First-principles data

amorphous InGaZnO4 (cooled at 3 K/ps), Ga atom (bonded to 4 O; to 5 O without the defect; 3.45 Å from the defect) at interstitial H (charge -1; as H on metal; nearest metals In at 1.8 Å, Ga at 2.1 Å, Ga at 2.6 Å, Ga at 2.8 Å and Ga at 2.8 Å)
functional: r²SCAN
remark: not checked against measurements; a learned potential made the glass; usually not the lowest form at this charge; includes a lasting rearrangement of the glass; without the cell's charged background, about 0.2 eV higher per unit of positive charge; with the core hole its sign may differ
Ga 1s XPS binding energy shift (initial-state approximation) referenced to the mean of all Ga sites in the defect-free film: 0.45 eV
initial-state Ga 1s core-level binding energy shift relative to the same atom in the defect-free structure: 0.05 eV